DFT results

crystal  space group  system  functional  remark  result
Si(100)-2×1 slab with the dangling bond of every dimer atom saturated by one H  -  reaction Si-H* + SiH2(NMe2)2 → Si-SiH2(NMe2)* + HNMe2 (ligand exchange on a hydrogen-ended surface), 1.18 nm² cell  r2SCAN+rVV10  -  Δμz per cell at the TS relative to the surface before reaction (z along the outward normal) 1.10 e Å; q_Hirshfeld(reacting H) at the TS 0.08 e; q_Hirshfeld(reacting N) at the TS -0.05 e; change in outward dipole moment per cell from the pre-reaction to the post-reaction surface (any gaseous product removed) 0.17 e Å
layered hexagonal (held flat) AlN with Mg on 16.7% of the cation sites and Zr on 16.7% of the cation sites  -  clamped to the wurtzite phase's (0001) plane at -1% biaxial strain, one quasi-random Al32Mg8Zr8N48 cell  HSE06 on r2SCAN+rVV10 geometries  not checked against measurements  relative energy with respect to the wurtzite film 314.8 meV per formula unit
an interstitial O2 molecule in amorphous In-Zn oxide (In:Zn = 1:2)  -  mean over sites beside voids  DD-PBE0  a learned potential made the glass; not checked against measurements, and a related check on crystals missed  E_CBM - E(0/-) 1.20 eV
ordered Hf₀.₅Zr₀.₅O₂  #4  substitutional lead on the zirconium site (Pb(Zr)), an ordered alloy  r2SCAN  this charge state isn't settled  nearest-neighbour distance dNN of Pb (neighbour: O), charge +2 2.07 Å; Pb displacement from the ideal lattice site, charge state +2 0.14 Å
C-type O₃Y₂  -  substitutional tin on the yttrium site (Sn(Y)), on the Y site with 6 O neighbours at a mean 2.28 Å, net spin 1 μB at charge 0 and 0 μB at charge -1  HSE06 + one-dimensional multiphonon theory  one charge is never the lowest (negative U); such values missed their lab check badly, and real capture can be far faster  electron capture cross-section σn at 300 K via direct multiphonon emission, defect charge q = 0 before capture 5.6e-15 cm²; electron capture cross-section σn at 150 K via direct multiphonon emission, defect charge q = 0 before capture 3.4e-15 cm²; electron capture cross-section σn at 450 K via direct multiphonon emission, defect charge q = 0 before capture 9.5e-15 cm²; electron capture coefficient Cn at 300 K by direct multiphonon capture, initial charge state 0 9e-08 cm³/s; activation energy of the electron capture cross-section near 300 K, charge state 0 0.03 eV
alpha-Al2O3  R-3c  Ca on Al's site next to interstitial H, charge 0  r2SCAN  -  Bader charge of one O atom 0.9 Å from the defect center -1.54 e; average Bader charge of 2 Al atoms 2.0 Å from the defect center 2.50 e; Bader charge of one O atom 2.0 Å from the defect center -1.64 e; Bader charge of one O atom 2.3 Å from the defect center -1.62 e; Bader charge of one O atom 2.4 Å from the defect center -1.64 e; Bader charge of one O atom 2.6 Å from the defect center -1.67 e
Cl⁻ + SbCl(NiPr₂)⁺ ion-pair channel of gas-phase SbCl₂(NiPr₂) under electron impact  -  -  r2SCAN-D4//ωB97X-D3(BJ)  not checked against measurements  reaction threshold energy from thermochemistry at 0 K 6.49 eV
amorphous Si2N2O  -  reaction Si-N + H2S → Si-SH + H-N of one molecule with one Si-N bond, at one 1.73 Å bond picked as typical, with the attacked Si bonded to 1 O and 3 N, and the leaving N to 3 Si at angles of 108° and 111° to the bond  PBE0-D3(BJ) on r2SCAN+rVV10 geometries  barely checked against measurements; a learned potential made the glass; probably about 0.2 eV too low, to judge by coupled cluster on molecules; the attacked bond doesn't fully break  transition-state energy relative to the gas-phase molecule and pristine glass 4.37 eV; barrier to reaction from the molecule's energetically most favourable state beside the bond 4.46 eV
surface reaction H₂O₂_ads → OOH_ads + H_ads on Ir(111) with 2.9 × 10¹⁴ cm⁻² of preadsorbed CH₂CHCH₂  -  1.03 nm² cell  rev-vdW-DF2  -  r(O···H) of the scissile bond in the transition structure 1.36 Å; magnitude of the imaginary frequency at the transition state in the rigid-slab approximation 1032 1/cm; q_ads(TS), net Bader charge -0.26 e; change in forward activation energy on including zero-point energy -0.17 eV
Si–Si bond scission by OH⁻ in water for the silicon model cluster SiH₂(SiH₃)–SiH₃  -  2 further explicit waters, etchant at 1 mol/L, associative path  ωB97M-V/SMD//B3LYP-D4  this method missed its lab check  electronic energy change on forming the reactant complex from the isolated reactants -19.7 kJ mol⁻¹; electronic energy of TS1 (Si–O bond formation) relative to the isolated reactants -21.0 kJ mol⁻¹; relative electronic energy of the first intermediate (adduct, separated reactants = 0) -33.1 kJ mol⁻¹; E_elec of the Si–Si cleavage transition state TS2 relative to the sum of the isolated reactant energies -11.3 kJ mol⁻¹; electronic energy of the bond-cleaved second intermediate (new substituent at the center) measured from the reactants at infinite separation -30.5 kJ mol⁻¹; ΔE(TS3, H transfer) relative to isolated reactants -15.6 kJ mol⁻¹
SiTi  #62  bromine at an interstitial site (Brᵢ), most stable site, Br takes a site of Si and pushes that atom out, Br next to 5 Ti and 2 Si, host Si displaced off the lattice sites  r2SCAN  -  smallest ħω of the three localized Br modes in a rigid host lattice 23 meV; Br vibrational energy ħω (middle of three modes, frozen host lattice) 25 meV; highest vibrational mode energy ħω of Br (host atoms fixed) 31 meV
clean (110) surface of GaAs  -  surface Ga atom (bonded to 3 As, and to N of the adsorbate; 0.2 Å below the adsorbate-free surface's top heavy atom; one of 2 alike) beside intact adsorbed Sn(NMe2)4, coverage 0.74 per nm²  r2SCAN+rVV10  partly dissociated, with a bond stretched by over 18%  d_min(Ga–As) 2.43 Å; longest Ga-As bond distance 2.48 Å; substrate–adsorbate bond distance d(Ga–N) 2.02 Å
uncoated rutile-phase SnO₂(110)  -  ordered monolayer of the amine C10H6F17N (R-NH2 → RNH2*, R = 1H,1H,2H,2H-perfluorodecyl), 2.33 molecules per nm², 1 per cell  rev-vdW-DF2  this kind of calculation missed its lab check; sensitive to the slab's thickness  film thickness from the topmost atom of the uncoated substrate to the topmost atom of the monolayer, ignoring hydrogen 9.2 Å
an extra Ti atom in amorphous Si4O5N2  -  charge 0, mean over cells' lowest sites  r2SCAN+rVV10 on r2SCAN geometries  not checked against measurements; a learned potential made the glass  E_sol (ref. bulk Ti) 0.15 eV; E_sol vs. isolated Ti atom -4.73 eV
monoclinic O₂Zr  #14  scandium–hydrogen complex (Sc(Zr)–Hᵢ), charge -1, spin 1/2, about C1 symmetry, nucleus: O with 1 H at 0.98 Å, 1 Sc at 2.14 Å and 2 Zr at 2.22 to 2.24 Å, 2.22 Å from the atom with the most spin  HSE06  this charge is never the stable one  smallest-magnitude principal value of the ¹⁷O hyperfine tensor 1.08 MHz; intermediate-magnitude principal value of the ¹⁷O hyperfine tensor 1.74 MHz; largest-magnitude principal value of the ¹⁷O hyperfine tensor -9.74 MHz; core-polarisation term of the isotropic ¹⁷O HFCC 2.14 MHz
cubic GaP  -  substitutional platinum on the gallium site (Pt(Ga)), net spin 2 μB at charge +1 and 3 μB at charge 0  HSE06  the spin is unsure  E(+/0) - E_VBM 0.30 eV; E_CBM - E(+/0) 1.96 eV